compound & symmetry & case & method & remark & result \\
\hline
O3 adsorbed on Ru(10-15) precovered with 8.9 O per nm² & - & 1.35 nm² cell & RPBE//rev-vdW-DF2 & the same calculation in rev-vdW-DF2 missed its lab check on clean surfaces; an adsorbed state may be short-lived; it may split as it lands; the search may have missed a lower arrangement of the layer & chemisorption or physisorption energy (negative if bound) -1.67 eV; change in adsorption energy relative to the clean surface (positive = weaker binding) 1.66 eV \\
bare wurtzite ZnO(10$\bar{1}$0) surface & - & surface Zn atom (bonded to 3 O, and to Cl of the adsorbate; 0.1 Å below the adsorbate-free surface's top heavy atom; one of 2 alike) beside intact adsorbed HfCl4, adsorbed at an areal density of 0.75/nm² & PBEsol ΔSCF on r2SCAN+rVV10 geometries & its lab check passed, but had no case like this & Zn 2p3/2 CLS relative to the substrate component 0.95 eV \\
amorphous Ga2O3 & - & Ga atom (bonded to 5 O at 1.88 to 2.00 Å) (the higher in coupling of 2 such), defect-free, quenched sample 5 & HSE06 on r2SCAN geometries & such values missed their lab check; a learned potential made the glass; the sign means little, as η is near 1 & NQCC C_Q for Ga-71 21.3 MHz \\
GaAl$_7$N$_8$ & No. 8 & Ce$_{Ga}$, ordered phase of the alloy & HSE06 & not checked against measurements & 300 K emission peak width (FWHM) for capture of a CBM electron by the +1 charge state 0.63 eV \\
oxygen vacancy with incorporated nitrogen near the interface between amorphous HfO$_2$ and the amorphous SiO$_2$ beneath it & - & in the amorphous HfO$_2$, 2.7 Å away from interface 1 & HSE06 & one site in one model; the defect moves or rebonds away from this site & net spin moment of the cell at charge +4 1 μ_B; closest-neighbor bond length of the N atom, to O, charge state +4 1.336 Å; net atomic charge on the N atom from IAO population analysis, charge state +4 0.10 e; Hirshfeld spin moment of the N atom carrying the most spin, charge state +4 0.58 μ_B \\
bare TiN(100) & - & reaction SiCl4 → SiCl3* + Cl* (dissociative adsorption), 1.16 nm² cell & r2SCAN+rVV10 & - & Bader charge on the reacting Ti atom in the transition state 1.89 e; Bader charge on the reacting N atom in the transition state -2.03 e; Bader charge on the reacting Si atom in the transition state 1.52 e; Bader charge on the reacting Cl atom in the transition state -0.69 e \\
alpha-germanium & - & Si$_{Ge}$–N$_{Ge}$ center, at the measured lattice, charge 0, spin 1/2, about Cs symmetry, nucleus: Ge with 3 Ge at 2.44 to 2.45 Å, with the most spin & HSE06 & the isotropic part lacks core polarization & isotropic hyperfine coupling A$_{iso}$ of the ⁷³Ge nucleus -154 MHz; ⁷³Ge axial hyperfine parameter b (defined by A∥ = a + 2b) -23.0 MHz \\
glassy Ta$_3$N$_5$ & - & reaction Ta-N + H2 → Ta-H + H-N of one molecule with one Ta-N bond, bond selected as typical, Ta–N distance 2.18 Å, first shell of 6 N for the attacked Ta and 3 Ta for the leaving N, Ta–N–Ta angles involving the bond 92°, 95° & PBE0-D3(BJ) on r2SCAN+rVV10 geometries & a learned potential made the glass & calculated Γ-point band gap of the cell before the molecule is introduced 3.05 eV; calculated band gap E$_g$ of the simulation cell (Γ point, pre-reactive complex) 3.05 eV \\
SiC (silicon carbide) & No. 186 & knocked-on silicon atom, 4H phase, one MD run in a 192-atom cell at 0 K, primary knock-on atom at one of the nonequivalent lattice sites with 4 carbon neighbours, launched with 88.7 eV roughly 3° from [000$\bar{1}$] and 68° from head-on with a bonded atom, its line of flight missing the carbon atom 3.1 Å ahead by 0.2 Å & r2SCAN molecular dynamics & - & final number of carbon vacancies (V_C) 0.00; final number of silicon vacancies (V_Si) 1; total number of atoms left in interstitial, off-lattice or antisite positions 5; number of same-species replacements 2; final distance of the primary recoil atom from its original lattice site 5.1 Å \\
Si–N scission of a water-solvated silicon nitride cluster (Si(NHSiH$_3$)$_2$(NH$_2$)-NH$_2$) by H$_3$PO$_4$ in combination with the H$_3$O⁺ cation & - & 3 extra explicit H2O, [preassociated etchant] = 1 M, associative mechanism & PBE0-D3(BJ)/SMD//B3LYP-D4 & this method missed its lab check & G$_{rel}$ of the reactant complex (RC) at 25 °C, with the infinitely separated reactants set to zero -29.2 kJ/mol; Gibbs free energy of the first transition state (Si-O bond formation) relative to the separated reactants at 25 °C -15.6 kJ/mol; ΔG(separated reactants → intermediate adduct) at 25 °C -87.7 kJ/mol; ΔG of TS2 vs. separated reactants (Si–N cleavage, 25 °C) -60.3 kJ/mol; relative free energy of the product complex (PC) at 25 °C, with the sum of the isolated reactants set to zero -118.1 kJ/mol \\
aminated monoclinic HfO$_2$(001) slab with 3.8 NH$_2$ and 3.8 OH per nm², both in bridge sites & - & surface Hf atom (bonded to 6 O, and to F of the adsorbate; 1.6 Å below the adsorbate-free surface's top heavy atom) beside reacted WF6 (split into F5H2NW (with NH2 from the slab, on Hf and O) and F (on Hf)), adsorbed at an areal density of 0.95/nm² & HSE06 ΔSCF on r2SCAN+rVV10 geometries & its lab check passed, but had no case like this; the surface is metastable, as it has a lower form; other products may be lower; less sure for a transition metal in a compound & Hf 4f7/2 CLS relative to the substrate component 0.47 eV \\
clean (110) facet of In$_{0.5}$Ga$_{0.5}$As & - & etch step *InCl + HCl(g) → *InCl-Cl + H (on 1 As) (HCl splitting its H-Cl bond; once the site has reacted with 1 HCl), 1.46 nm² supercell & r2SCAN+rVV10 & the alloy is an ordered stand-in; the saddle covers only a later part of the step; so low a frequency is only rough & TS imag. freq. (lower limit) 119 cm-1 \\
hexafluoroacetylacetone (enol) adsorbed on bare hexagonal La2O3(0001) & - & coverage 0.83 × 10¹⁴ cm⁻², molecular state & r2SCAN+rVV10 & not checked against measurements & E$_{slab}$+ads − E$_{slab}$ − E$_{ads}$,free -2.39 eV \\
Co (cobalt) & No. 225 & under (111)[1$\bar{1}$0] shear, all other stress components relaxed & r²SCAN & the same calculation in PBEsol missed its lab check & τ$_{ideal}$ (true shear stress, first peak) 5.67 GPa \\
otherwise clean Si(001)-2×1, strained by −3.0% in its plane & - & reaction SiH3* → SiH2* + H* (decomposition of an adsorbed fragment; the group's H moves to a surface Si atom that is three or more bonds from its site, and its Si atom bonds to a surface Si atom that is two bonds from its site) at the two atoms of one dimer (Si-SiH3 and Si-H), 2.22 nm² cell & RPBE//r2SCAN+rVV10 & not checked against measurements; a state with two lone dangling bonds may have a lower, spin-polarized form & Δ$_r$E -0.15 eV \\
post-reaction complex for the gas-phase ligand metathesis WH(O)F$_3$ + AlH$_3$ → WH$_2$(O)F$_2$ + AlH$_2$F & - & spin-zero state & ωB97X-V & - & Al-F internuclear distance for the bond formed in going from reactants to products 1.65 Å; MBO(Al–F) for the bond formed during the reaction 1.11 \\